DFT results

Formula & Symmetry & Functional & Largest atomic moment [μB] & Magnetisation [T] & Lead of parallel spins over the best other order [meV per magnetic atom] \\
\hline
V8Ca7LiO16 & C2/m, no. 12 & HSE06 & 2.22 & 0.00 & -130 \\